Computed values

formula  functional  total energy with respect to the body-centered cubic phase [meV/atom]
face-centered cubic titanium  GFN1-xTB (tight binding)  -147.5